Calculated properties

initially bare Rh(111), after adsorbing 4.0 Cl per nm², removal of one surface atom as Rh(g), 0.75 nm² cell; RPBE//r2SCAN+rVV10 (remark: not checked against measurements; an upper bound; r2SCAN+rVV10's magnetism here may be an artefact); lowest removal energy found among the sites, with any ligands supplied by the surface: 5.75 eV
reaction Al(CH3)3* → Al(CH3)2* + CH3* on Al/Ni-terminated NiAl(110) precovered with 3.0 (EtCp) per nm², 1.64 nm² cell; harmonic transition-state theory on RPBE//rev-vdW-DF2 (remark: it may split as it lands; the saddle has no imaginary mode on a rigid slab; the layer rearranges into a higher form than its reference, and a lower one may exist; the reactant is unbound in this method, so this means little); log₁₀ of the forward rate constant kf (s⁻¹) at 200 °C: 5.8; log₁₀ of the forward rate constant kf (s⁻¹) at 300 °C: 6.8; log₁₀ of the forward rate constant kf (s⁻¹) at 400 °C: 7.5